amorphous HfO2 with 6.7 OH per nm², carrying the product of Ru(chd)(CO)3 → Ru(chd)(CO)2* + CO, reaction Ru(chd)(CO)2* + H2 → Ru(chd)(CO)2(H2) (which leaves the surface), 1.19 nm² cell
functional: optB88-vdW//r2SCAN+rVV10
remark: not checked against measurements; one patch of a glass that a learned potential made
activation energy Ea referenced to the adsorbed state: 0.49 eV
TS energy relative to separated reactants: 0.37 eV
reaction energy before product desorption, relative to the separated reactants: 0.01 eV
E(separated products) − E(separated reactants): 1.02 eV
E_des of the gaseous product: 1.01 eV

bare W(110) surface, reaction MoCl5 → MoCl4* + Cl* at a full inhibitor layer of butanethiol (bound by BuSH → C4H9S* + ½ H2; 6.1 per nm²), 1.48 nm² cell, gas at 10 Pa
functional: transition-state theory on r2SCAN+rVV10
remark: not checked against measurements; each molecule is taken to wait as the bound ion; from a constrained structure, not a true saddle; the adsorbed precursor is ionized, so this holds only at about one per cell; the inhibitors move aside, over an unknown barrier; the top may be a constrained point on the way into the layer; with estimated vibrations
lg(A/s⁻¹) for the forward reaction of the adsorbed reactant, T = 400 °C: 12.2
log10 of the surface reaction rate constant relative to the adsorbed state, k in s⁻¹, T = 400 °C: -13.4

bare (100) face of TiN, reaction ZrCp(NMe2)3 → C11H22N3Zr* + H* (by C-H scission, with the H going to the surface's N; ZrCp(NMe2)3 = (cyclopentadienyl)tris(dimethylamido)zirconium), 1.16 nm² cell
functional: rev-vdW-DF2//r2SCAN+rVV10
remark: r2SCAN+rVV10 missed its lab check on barriers; crowded by its periodic images
activation energy Ea referenced to the adsorbed state: 1.25 eV
TS energy relative to separated reactants: -0.69 eV

(101) face of α-cristobalite (SiO2) bearing 4.9 single silanol groups per square nanometer, reaction Ru(tmm)(CO)3 → Ru(tmm)(CO)2* + CO (Ru(tmm)(CO)3 = tricarbonyl(trimethylenemethane)ruthenium) at a full inhibitor layer of (dimethylamino)trimethylsilane (bound by SiMe3(NMe2) + H* → SiC3H9* + C2H7N; 2.5 per nm²), 1.63 nm² cell, gas at 10 Pa
functional: transition-state theory on rev-vdW-DF2//r2SCAN+rVV10
remark: not checked against measurements; with estimated vibrations
log10 of net reaction events per site per second at 150 °C, disregarding competing reactions: -28.7
log10 of net reaction events per site per second at 250 °C, disregarding competing reactions: -23.2
log10 of net reaction events per site per second at 350 °C, disregarding competing reactions: -19.5